Simulation summary

When Ba<sub>2</sub>CaF<sub>6</sub> (Immm) is calculated with DFT-PBEsol, the lowest optical-branch frequency at the BZ center (negative for an imaginary mode) is 83.26 cm^-1.

When Cs<sub>2</sub>AgFeCl<sub>6</sub> (Fm-3m) is calculated with DFT-PBEsol (remark: not the ground state), the lowest optical-branch frequency at the BZ center (negative for an imaginary mode) is 52.91 cm^-1.

When NiAgAl<sub>2</sub> (P4/mmm) is calculated with DFT-PBEsol, the lowest optical-branch frequency at the BZ center (negative for an imaginary mode) is 93.97 cm^-1.

We ran rev-vdW-DF2 on SiSTe (P21/c) and found that its lowest optical-branch frequency at the BZ center (negative for an imaginary mode) is 41.84 cm^-1.

When Ta<sub>3</sub>Se<sub>4</sub> (P6<sub>3</sub>/m) is calculated with PET-OMat-S (machine-learned potential), the lowest optical-branch frequency at the BZ center (negative for an imaginary mode) is 53.32 cm^-1.

When Sr<sub>4</sub>Mg<sub>3</sub>Ag (P4/mmm) is calculated with PET-OMAD-S (machine-learned potential), the lowest optical-branch frequency at the BZ center (negative for an imaginary mode) is 47.07 cm^-1.

When ScWN<sub>3</sub> (P2<sub>1</sub>/m) is calculated with DFT-PBEsol, the lowest optical-branch frequency at the BZ center (negative for an imaginary mode) is 83.10 cm^-1, the mean high-frequency relative permittivity is 8.481 and the directionally averaged long-wavelength refractive index is 2.912.

When Ca4Zn2Al (R-3m) is calculated with DFT-PBEsol, the lowest optical-branch frequency at the BZ center (negative for an imaginary mode) is 75.58 cm^-1.

We ran DFT-PBEsol on MoRu<sub>2</sub>Ni (Imm2) and found that its lowest optical-branch frequency at the BZ center (negative for an imaginary mode) is 138.5 cm^-1.

When Cr<sub>3</sub>Mn<sub>4</sub> (I4/mmm) is calculated with DFT-PBEsol, the lowest optical-branch frequency at the BZ center (negative for an imaginary mode) is -53.54 cm^-1.

When Ca3Mg4Sc (P4/mmm) is calculated with DFT-PBEsol, the lowest optical-branch frequency at the BZ center (negative for an imaginary mode) is 78.30 cm^-1.

When Pd<sub>2</sub>CuIn (P3m1) is calculated with DFT-PBEsol, the lowest optical-branch frequency at the BZ center (negative for an imaginary mode) is 69.77 cm^-1.

We ran DFT-PBEsol on Li<sub>2</sub>RaGeSe<sub>4</sub> (I-42m) and found that its lowest optical-branch frequency at the BZ center (negative for an imaginary mode) is 52.34 cm^-1.

We ran PET-MAD-S 1.6 (machine-learned potential) on FrNa2P (Pmmn) and found that its lowest optical-branch frequency at the BZ center (negative for an imaginary mode) is 34.99 cm^-1.

We ran PET-OMAD-S (machine-learned potential) on La2AgCu (P4/mmm) and found that its lowest optical-branch frequency at the BZ center (negative for an imaginary mode) is 60.02 cm^-1.

We ran EAM (force field) on TiTaCo2 (P4/mmm) and found that its lowest optical-branch frequency at the BZ center (negative for an imaginary mode) is 138.7 cm^-1.

We ran DFT-PBEsol on Co<sub>5</sub>NiCu (R3m) and found that its lowest optical-branch frequency at the BZ center (negative for an imaginary mode) is 67.18 cm^-1.

We ran PET-OMat-S (machine-learned potential) on TiMoSi (P-62m) and found that its lowest optical-branch frequency at the BZ center (negative for an imaginary mode) is 97.42 cm^-1.

We ran DFT-PBEsol on Zr<sub>3</sub>N<sub>2</sub> (Immm) and found that its lowest optical-branch frequency at the BZ center (negative for an imaginary mode) is 167.8 cm^-1.

We ran MACE-MPA-0 (machine-learned potential) on HgZn<sub>2</sub>Te<sub>3</sub> (Cc) and found that its lowest optical-branch frequency at the BZ center (negative for an imaginary mode) is 28.13 cm^-1.

When YBiO<sub>4</sub> (P2/c) is calculated with DFT-PBEsol, the lowest optical-branch frequency at the BZ center (negative for an imaginary mode) is 75.76 cm^-1.

We ran DFT-PBEsol on AuCu<sub>2</sub>Sn<sub>4</sub> (R-3m) and found that its lowest optical-branch frequency at the BZ center (negative for an imaginary mode) is 53.25 cm^-1.

We ran DFT-PBEsol on Nb<sub>4</sub>B<sub>2</sub>SnAs (P-6m2) and found that its lowest optical-branch frequency at the BZ center (negative for an imaginary mode) is 90.82 cm^-1.

When Au4Sn2Bi3 (C2/m) is calculated with DFT-PBEsol, the lowest optical-branch frequency at the BZ center (negative for an imaginary mode) is 26.30 cm^-1.